Calculated properties

HfTaCrN$_3$ (C2/m) / PBEsol+DMFT / largest screened d-shell local moment in the paramagnetic phase: 1.880 μ_B / largest equal-time local magnetic moment of any d shell: 2.441 μ_B
fct CoPt, substitutional Ta impurity at the Co site ($\mathrm{Ta_{Co}}$), 1 of 16 replaced / PBEsol+DMFT / largest screened d-shell local moment in the paramagnetic phase: 1.441 μ_B / largest equal-time local magnetic moment of any d shell: 1.828 μ_B
K$_2$PdO$_2$ (Cmc2$_1$), neutral Li interstitial ($\mathrm{Li_{i}}$), supercell of 30 atoms / PBEsol+DMFT / largest screened d-shell local moment in the paramagnetic phase: 0.788 μ_B / largest equal-time local magnetic moment of any d shell: 0.957 μ_B
Hf3Rh2Co (P4/mmm), Ir substituting for Rh, 12.5% Ir / PBEsol+DMFT (remark: doubtful: the result may owe much to the strain of another method's geometry) / largest screened d-shell local moment in the paramagnetic phase: 0.439 μ_B / largest equal-time local magnetic moment of any d shell: 1.464 μ_B
Al (aluminium) (I4/mmm), substitutional Ru dopant ($\mathrm{Ru_{Al}}$), 3.12% Ru doping / PBEsol+DMFT / largest screened d-shell local moment in the paramagnetic phase: 0.059 μ_B / largest equal-time local magnetic moment of any d shell: 1.426 μ_B
MnRh4CuGa2 (P4/mmm) / PBEsol+DMFT (remark: not the ground state) / largest screened d-shell local moment in the paramagnetic phase: 3.860 μ_B / largest equal-time local magnetic moment of any d shell: 3.983 μ_B
Tl2MnSiSe4 (I-42m), (100) surface, 4.0 Å film / PBEsol+DMFT (remark: not the ground state) / largest screened d-shell local moment in the paramagnetic phase: 4.808 μ_B / largest equal-time local magnetic moment of any d shell: 4.828 μ_B
β-GaS (P63/mmc), Mn substituting for Ga, 1 in 16 / PBEsol+DMFT / largest screened d-shell local moment in the paramagnetic phase: 4.414 μ_B / largest equal-time local magnetic moment of any d shell: 4.488 μ_B
elpasolite Rb$_2$NaCuF$_6$, substitutional Cd impurity at the Cu site ($\mathrm{Cd_{Cu}}$), 1 of 4 replaced / PBEsol+DMFT / largest screened d-shell local moment in the paramagnetic phase: 1.769 μ_B / largest equal-time local magnetic moment of any d shell: 1.822 μ_B
Co$_2$BiO$_6$ (P$\bar{3}$1m), neutral Co interstitial ($\mathrm{Co_{i}}$), supercell of 27 atoms / PBEsol+DMFT / largest screened d-shell local moment in the paramagnetic phase: 0.152 μ_B / largest equal-time local magnetic moment of any d shell: 1.233 μ_B
Ta2W3Mo4 (P-3m1), Hf substituting for Mo (next to 1 Mo, 3 Ta and 4 W), 1 in 16 / PBEsol+DMFT / largest screened d-shell local moment in the paramagnetic phase: 0.063 μ_B / largest equal-time local magnetic moment of any d shell: 1.716 μ_B
Fe$_3$Co$_3$Ga$_2$ (Pmmm), neutral Co antisite on the Ga site ($\mathrm{Co_{Ga}}$), supercell of 32 atoms / PBEsol+DMFT / largest screened d-shell local moment in the paramagnetic phase: 2.465 μ_B / largest equal-time local magnetic moment of any d shell: 2.701 μ_B